Calculated properties

We ran PBE0-D3(BJ)/SMD//B3LYP-D4 with no outer waters on the aqueous equilibrium [GeF2(OH)4]²⁻ + HF ⇌ [GeF3(OH)3]²⁻ + H2O (remark: not checked against measurements, and ωB97M-V/SMD's mean absolute error on binding constants is 8.1 log units) and found that its log K at 25 °C is 10.4. When the aqueous equilibrium [TaO(OH)3(H2O)2] + HSO3⁻ + H⁺ ⇌ [Ta(SO3)(OH)3(H2O)] + 2 H2O (ligand, in any protonation state: sulfite) is calculated with r2SCAN-D4/SMD//B3LYP-D4 with no outer waters and a literature proton hydration energy (remark: not checked against measurements, and ωB97M-V/SMD's mean absolute error on binding constants is 8.1 log units), the log K at 25 °C is 8.9. When ligand exchange between [MoO$_3$(C$_2$H$_4$NO$_2$)(H$_2$O)]⁻ and C$_2$H$_5$NO$_2$ yielding [MoO$_3$(C$_2$H$_4$NO$_2$)(C$_2$H$_5$NO$_2$)]⁻ and H$_2$O in aqueous solution (ligand, in any protonation state: glycinate) is calculated with r2SCAN-D4/SMD//B3LYP-D4 with 12 explicit outer waters (remark: not checked against measurements, and ωB97M-V/SMD's mean absolute error on binding constants is 1.8 log units), the log K at 25 °C is -1.0. When the complexation of aqueous [Si(OH)$_4$] by H$_4$SiO$_4$ to form [Si(H$_3$SiO$_4$)(OH)$_3$] with loss of H$_2$O (ligand, in any protonation state: silicate) is calculated with r2SCAN-D4/SMD//B3LYP-D4 with no outer waters (remark: not checked against measurements, and ωB97M-V/SMD's mean absolute error on binding constants is 8.1 log units), the log K at 25 °C is 0.5. We ran PBE0-D3(BJ)/SMD//B3LYP-D4 with no outer waters on the aqueous equilibrium [NbOF4(H2O)]⁻ + HF ⇌ [NbF5(OH)]⁻ + H2O (remark: not checked against measurements, and ωB97M-V/SMD's mean absolute error on binding constants is 8.1 log units) and found that its log K at 25 °C is 2.7. When the aqueous equilibrium [MoO(OH)3(H2O)] + Cl⁻ + H⁺ ⇌ [MoOCl(OH)2(H2O)2] is calculated with PBE0-D3(BJ)/SMD//B3LYP-D4 with 12 explicit outer waters (remark: not checked against measurements, and ωB97M-V/SMD's mean absolute error on binding constants is 1.8 log units), the log K at 25 °C is -0.8. We ran ωB97M-V/SMD//B3LYP-D4 with no outer waters on the aqueous-phase reaction [Hf(OH)$_2$(H$_2$O)$_6$]²⁺ + HF → [HfF(OH)(H$_2$O)$_5$]²⁺ + 2 H$_2$O (remark: not checked against measurements, and ωB97M-V/SMD's mean absolute error on binding constants is 8.1 log units) and found that its log K at 25 °C is 12.1 and its standard free energy of reaction (ΔG°_r, 25 °C) is -69.2 kJ mol⁻¹. When the aqueous equilibrium [TeCl(OH)3(H2O)2] + Cl⁻ + H⁺ ⇌ [TeCl2(OH)2(H2O)] + 2 H2O is calculated with r2SCAN-D4/SMD//B3LYP-D4 with no outer waters and a literature proton hydration energy (remark: not checked against measurements, and ωB97M-V/SMD's mean absolute error on binding constants is 8.1 log units), the log K at 25 °C is 8.0. When the aqueous-phase reaction [Hf(OH)$_2$(H$_2$O)$_6$]²⁺ + H$_2$O$_2$ → [Hf(HO$_2$)(OH)(H$_2$O)$_5$]²⁺ + 2 H$_2$O (ligand, in any protonation state: peroxide) is calculated with ωB97M-V/C-PCM//B3LYP-D4 with no outer waters (remark: not checked against measurements, and ωB97M-V/SMD's mean absolute error on binding constants is 8.1 log units), the log K at 25 °C is 3.9. When [Ti(OH)$_4$(H$_2$O)$_2$](aq) + C$_2$H$_6$O$_2$ ⇌ [Ti(C$_2$H$_5$O$_2$)(OH)$_3$](aq) + 3 H$_2$O (ligand, in any protonation state: ethylene glycol) is calculated with DLPNO-CCSD(T)/CBS//B3LYP-D4 plus ωB97M-V/SMD solvation with no outer waters (remark: not checked against measurements, and ωB97M-V/SMD's mean absolute error on binding constants is 8.1 log units), the log K at 25 °C is 6.1. When the aqueous equilibrium [Zr(OH)4(H2O)2] + HSO3⁻ + H⁺ ⇌ [Zr(SO3)(OH)2(H2O)4] (ligand, in any protonation state: sulfite) is calculated with DLPNO-CCSD(T)/CBS//B3LYP-D4 plus ωB97M-V/SMD solvation with no outer waters and a literature proton hydration energy (remark: not checked against measurements, and ωB97M-V/SMD's mean absolute error on binding constants is 8.1 log units), the log K at 25 °C is 8.7. When the aqueous equilibrium [Hf(OH)4(H2O)2] + C3H7NO2 ⇌ [Hf(C3H6NO2)(OH)3(H2O)] + 2 H2O (ligand, in any protonation state: β-alaninate) is calculated with LC-ωPBE-D3(BJ)/SMD//B3LYP-D4 with no outer waters (remark: not checked against measurements, and ωB97M-V/SMD's mean absolute error on binding constants is 8.1 log units), the log K at 25 °C is 6.1. When the aqueous equilibrium [Zr(OH)2(H2O)6]²⁺ + HF ⇌ [ZrF(OH)(H2O)6]²⁺ + H2O is calculated with ωB97M-V/SMD//B3LYP-D4 with 12 explicit outer waters plus a DLPNO-CCSD(T) correction found without them (remark: not checked against measurements, and ωB97M-V/SMD's mean absolute error on binding constants is 1.8 log units), the log K at 25 °C is 6.7. We ran DLPNO-CCSD(T)/CBS//B3LYP-D4 plus ωB97M-V/SMD solvation with no outer waters on the reaction [NbO(OH)3(H2O)2] + C5H8O2 ⇌ [NbO(C5H7O2)(OH)2(H2O)] + 2 H2O in aqueous solution (ligand, in any protonation state: acetylacetonate) (remark: not checked against measurements, and ωB97M-V/SMD's mean absolute error on binding constants is 8.1 log units) and found that its log K at 25 °C is 5.9. When the reaction [NbO(OH)3(H2O)2] + C2H4O2 ⇌ [NbO(C2H3O2)(OH)2(H2O)] + 2 H2O in aqueous solution (ligand, in any protonation state: acetate) is calculated with r2SCAN-D4/SMD//B3LYP-D4 with 12 explicit outer waters (remark: not checked against measurements, and ωB97M-V/SMD's mean absolute error on binding constants is 1.8 log units), the log K at 25 °C is 0.6. When [SnF$_4$(OH)$_2$]²⁻ + HF ⇌ [SnF$_5$(OH)]²⁻ + H$_2$O in water is calculated with ωB97M-V/C-PCM//B3LYP-D4 with no outer waters (remark: not checked against measurements, and ωB97M-V/SMD's mean absolute error on binding constants is 8.1 log units), the log K at 25 °C is 9.4.